{"compound": "diamond cubic Si", "space_group": "Fd-3m", "system": "Zn on Si's site next to interstitial C, charge -1, spin 1/2, about C2v symmetry, nucleus: Si with 4 Si at 2.33 to 2.36 Å, 3.19 Å from the atom with the most spin, mean of 4 alike", "method": "r2SCAN on HSE06 geometries", "remark": "a lower, rearranged state exists; the isotropic part lacks core polarization", "isotropic ²⁹Si hyperfine coupling a [MHz]": -38.6, "axial ²⁹Si hyperfine coupling b (A∥ = a + 2b) [MHz]": -3.26}